At the r²SCAN level, Cu₃Au₃Ga₂ in R32 shows a mean interband ε″ (800–2500 nm) of 35.
According to r²SCAN, GdYCF₂ in P3m1 has a mean Gd Bader volume of 15.7 Å3, a mean Y Bader volume of 13.5 Å3, a mean C Bader volume of 20.1 Å3 and a mean F Bader volume of 13.0 Å3.
According to r²SCAN, ScPd₅S in P4/mmm has a nearest-neighbour Pd–S distance of 2.48 angstrom, a NN Pd–Pd separation of 2.81 angstrom and a nearest-neighbour Sc–Pd distance of 2.81 angstrom.
At the r²SCAN level, famatinite-type Cu₃AsSe₄ shows a main component Vzz of the EFG tensor at As of 0.55 ×10²¹ V/m², a (Vxx − Vyy)/Vzz at the As site of 0.00, an absolute value of the nuclear quadrupole coupling constant of arsenic of 4.14 MHz, a highest-frequency As NQR line of 2.07 MHz, a main component Vzz of the EFG tensor at Se of 39.4 ×10²¹ V/m² and a (Vxx − Vyy)/Vzz at the Se site of 0.09.